Simulation summary

Q: What does LDA give for KAlTe2 (I-42d)?
A: The hole effective mass (harmonic mean over directions) is 0.429 m_e.

Q: What does r2SCAN+rVV10 give for In2Ga2AlAs5 (I-4m2)?
A: The hole effective mass (harmonic mean over directions) is 0.124 m_e.

Task: estimate the HLE17 result for InSbS4 (I-4) (remark: doubtful).
Answer: hole effective mass (harmonic mean over directions) 1.557 m_e

Task: estimate the HISS result for Pb3S2I2 (C2/m).
Answer: hole effective mass (harmonic mean over directions) 0.358 m_e